Calculated properties

We ran r2SCAN meta-GGA on RbNpSbO6 [Imma] and found that its E$_{form}$ is -2.34 eV/atom.
When tetragonal Ti$_{4}$BCl$_{6}$ [P$\bar{4}$2$_{1}$m] is calculated with r2SCAN+U, the E$_{form}$ is -1.51 eV/atom.
We ran r2SCAN+rVV10 on monoclinic LaKRb$_{2}$Cl$_{6}$ [P2$_{1}$/c] and found that its E$_{form}$ is -2.52 eV/atom.
We ran r2SCAN+rVV10 on hexagonal LuKTe$_{2}$ [P6$_{3}$/mmc] and found that its E$_{form}$ is -1.57 eV/atom.
When cubic PdCoSc$_{2}$ [Fm$\bar{3}$m] is calculated with r2SCAN meta-GGA, the E$_{form}$ is -0.59 eV/atom.
When Y2PdSn [Amm2] is calculated with r2SCAN meta-GGA, the E$_{form}$ is -0.86 eV/atom.
When triclinic C$_{16}$H$_{34}$N$_{6}$O$_{4}$S$_{2}$ [P$\bar{1}$] is calculated with r2SCAN+rVV10, the E$_{form}$ is -0.21 eV/atom.
When spinel Co$_{3}$S$_{4}$ is calculated with r2SCAN meta-GGA, the E$_{form}$ is -0.54 eV/atom. In the lab, it shows a formation enthalpy of -358.99 kJ/mol (298 K).
We ran r2SCAN meta-GGA on orthorhombic Sr$_{2}$Ba [Pnma] and found that its E$_{form}$ is -0.02 eV/atom.
We ran r2SCAN meta-GGA on orthorhombic Ga$_{2}$RhY [Cmcm] and found that its E$_{form}$ is -0.85 eV/atom.
When tetragonal InZn$_{4}$Pt$_{5}$ [P4/mmm] is calculated with r2SCAN meta-GGA, the E$_{form}$ is -0.58 eV/atom.
We ran r2SCAN+rVV10 on monoclinic TiCr$_{2}$K$_{2}$Se$_{6}$ [C2/m] and found that its E$_{form}$ is -1.19 eV/atom.
When orthorhombic MnCs$_{2}$Se$_{2}$ [Ibam] is calculated with r2SCAN+rVV10, the E$_{form}$ is -1.32 eV/atom.
We ran r2SCAN meta-GGA on rhombohedral RhLaCa$_{3}$O$_{6}$ [R$\bar{3}$c] and found that its E$_{form}$ is -2.74 eV/atom.
We ran r2SCAN meta-GGA on monoclinic NaK$_{3}$Rb$_{2}$F$_{6}$ [C2/m] and found that its E$_{form}$ is -2.87 eV/atom.
We ran r2SCAN meta-GGA on orthorhombic CoCrP$_{2}$ [Pmc2$_{1}$] and found that its E$_{form}$ is -0.51 eV/atom.